Calculated properties

Compound  System  Theory  Result
gaseous Zr(OEt)3⁺  singlet, cation of: triethoxozirconium  ωB97X-D3(BJ)  central atom–ligand distance d(Zr–O) 1.871 Å; O-Zr-O bond angle (min.) 111 °; maximum O-Zr-O angle 112 °
first intermediate in H2SO4-induced Zr–O bond rupture in water for a Zr(OH)3–OZr(OH)3 cluster representing ZrO2  3 further explicit waters, etchant at 1 mol/L, its parts already together, a path on which the metal first binds the new group; at this point: with the bond whole and a new group other than water on the metal  B3LYP-D4/C-PCM  distance between the central Zr and the leaving O 2.153 Å
gaseous Zr(OMe)3(SMe)  name: (methanethiolato)trimethoxozirconium  ωB97X-D3(BJ)  central atom–ligand distance d(Zr–O) 1.914 Å; interatomic distance d(Zr-S) 2.446 Å; O-Zr-O bond angle (min.) 110 °; maximum O-Zr-O angle 111 °; O-Zr-S bond angle (min.) 107 °; max. bond angle O-Zr-S 109 °
fourth transition state in the aqueous cleavage of the Zr-O bond of Zr(OH)3-OZr(OH)3 (a cluster model of ZrO2) by H2O2 (keeping its O-O bond)  3 further explicit waters, etchant at 1 mol/L, a path on which the metal first binds the new group; at this point: Zr-O breaks  B3LYP-D4/C-PCM  distance between the central Zr and the leaving O 3.339 Å; unsigned wavenumber of the imaginary mode 70 cm^-1